Hf₀.₅Zr₀.₅O₂:Ho (Pca2₁, 12.5% cation-site substitution, 3.12% of O sites vacant for charge balance), stress-free, one quasi-random Hf14Zr14Ho4O62 cell, single domain, axis 1 the long one and 3 along the polarization as counted from fluorite by LDA (remark: not checked against measurements) -> piezoelectric charge coefficient (d31) 4.3 pm/V, piezoelectric charge coefficient (d32) -3.8 pm/V, piezoelectric charge coefficient (d15) 4.9 pm/V, piezoelectric charge coefficient (d24) 14.2 pm/V